[DFT (r2SCAN)] LaPt2Al3 (space group P6/mmm): modulus of elasticity in shear = 58 GPa, elastic modulus (E) = 151 GPa
[r2SCAN+rVV10] monoclinic V3ScO9 (space group P21): density ρ = 4.28 g/cm³, energy above the convex hull of competing phases = 43 meV per atom, cohesive energy per atom = 6.21 eV per atom
[DFT (r2SCAN)] rhombohedral Be9Nb2Ta (space group R-3m): cell volume per atom = 10.4 Å^3/atom
[DFT (r2SCAN)] (100) monoclinic CdCu2GeTe2Se2 surface (space group C2): E_vac − E_VBM = 4.88 eV
[DFT (LDA)] (10-11) MAX-phase InZr2N surface: surface energy = 1.86 J/m2
[HSE06+D3] orthorhombic NaSi2N3 (space group Cmc21): calculated minimum direct energy gap = 6.11 eV, density ρ = 3.27 g/cm³, energy above the convex hull of competing phases = -144 meV per atom
[DFT (PBEsol)] hexagonal InPtHo (space group P-62m): cell volume per atom = 20.8 Å^3/atom
[hybrid DFT (HSE06)] monoclinic Ti4As2O11 (space group C2/c): HSE06 minimum same-k energy spacing from the lowest conduction band to the next near the conduction band minimum (up to 5 eV) = 0.00 eV
[OFR2] tetragonal CuMg4 (space group I4/m): cell volume per atom = 19.0 Å^3/atom
[DFT (r2SCAN)] HfZr3N4 (space group R-3m), dilute Cu solute: solution enthalpy ΔH_sol of copper = 0.90 eV, enthalpy of dissolution per Cu atom at saturation = 0.90 eV, relaxation volume of the Cu solute = -0.6 Å³, enthalpy of solution at saturation relative to that from the pure element = 0.00 eV
[DD-r2SCANH with spin-orbit coupling] tetragonal SnTiO4 (space group I41md): calculated E_gap = 3.93 eV
[hybrid DFT (HSE06)] monoclinic Bi2Sr2O2Te3 (space group C2/m): calculated minimum direct energy gap = 1.64 eV
[hybrid DFT (HSE06)] tetragonal Ca3SrO4 (space group I4/mmm): calculated minimum direct energy gap = 5.08 eV, calculated energy gap including spin-orbit interaction = 5.04 eV, density ρ = 3.84 g/cm³, energy above the convex hull of competing phases = 32 meV per atom
[DFT (r2SCAN)] (111) monoclinic AlMg11Ba surface (space group C2/m): surface energy = 0.79 J/m2
[hybrid DFT (HSE06)] orthorhombic GaFeMgO4 (space group Imma): calculated minimum direct energy gap = 3.46 eV, density ρ = 4.92 g/cm³, energy above the convex hull of competing phases = 16 meV per atom
[DFT (r2SCAN)] kappa-Na2Si2O5: formation energy from the elements = -2.73 eV per atom [measured: Na2Si2O5 (phase not stated): formation enthalpy = -2398 kJ/mol (298 K)]
[DFT (r2SCAN)] hexagonal Ni3Pu2Si (space group P63/mmc): current spin polarisation (positive for majority spin) = 0.00 %, lowest Drude plasma frequency in any crystal direction = 1.46 eV, maximum directional plasma frequency ωp,max = 1.83 eV, electron mean free path–resistivity product λρ_0 = 29.8 10⁻¹⁶ Ω m², best-axis ρλ product = 24.8 10⁻¹⁶ Ω m², highest ρλ among the transport axes = 33.1 10⁻¹⁶ Ω m²
[a search for surface states (r2SCAN+rVV10)] sulvanite Cu3NbTe4 (space group P-43m): calculated in-gap extent of unoccupied surface states below the bulk CBM = 0.05 eV, calculated band gap narrowing due to occupied surface states = 0.00 eV, calculated energy range of the band gap covered by surface states = 0.05 eV
[DFT (r2SCAN)] (10-11) hexagonal AlFe3Zr2 surface (space group P63/mmc): surface energy = 2.36 J/m2
[hybrid DFT (HSE06)] tetragonal SnBeAg2S4 (space group I-4): calculated E_gap = 2.09 eV
[DFT (r2SCAN)] stannite ZnCu2SiTe4 (space group I-42m), neutral Zn vacancy (VZn): change in total supercell magnetisation on introducing a vacancy = 0.00 Bohr magnetons
[r2SCAN+rVV10] monoclinic Re3Na2Se6 (space group C2/c): total magnetic moment per atom = 0.00 μ_B/atom
[hybrid DFT (HSE06)] orthorhombic SnHgAg2Se4 (space group Pmn21), carriers: electrons: HSE06 minimum same-k energy spacing from the lowest conduction band to the next near the conduction band minimum (up to 5 eV) = 1.16 eV
[DFT (r2SCAN)] (310) tetragonal VTi4N4 surface (space group I4/m): surface energy = 1.74 J/m2
[DFT (r2SCAN)] (10-11) hexagonal ZrHf surface (space group P-6m2) (remark: on the Hf side of (10−11), next to Hf and Zr): r2SCAN energy of H2O fragments coadsorbed on neighboring sites = -3.54 eV
[r2SCAN+U] triclinic Cr8MnCu7O32 (space group P-1): bulk elastic modulus = 81 GPa
[DFT (PBEsol)] rhombohedral Zn15Cu2Ca2 (space group R-3m): density ρ = 6.82 g/cm³, energy above the convex hull of competing phases = 32 meV per atom, Fermi-level density of states = 0.31 per eV per atom
[r2SCAN+U] FeTiO3 (space group P-1): formation energy from the elements = -2.59 eV per atom [measured: FeTiO3 (ilmenite, R-3): formation enthalpy = -297.9 kcal/mol (298 K)]
[r2SCAN+rVV10] Nb9O21(AsO4) (space group C2), (10-1) surface: EA (semi-local DFT) = 4.92 eV, IE (semilocal DFT) = 7.66 eV
[DFT (r2SCAN)] orthorhombic BiLa3O6 (space group Ibca): formation energy from the elements = -3.05 eV per atom
[DFT (r2SCAN)] columbite-type V2MgO6: bulk elastic modulus = 149 GPa
[r2SCAN, averaged at 300 K, over all directions] anti-bixbyite Mg3N2: ⟨mh*⟩ = 4.39 m_0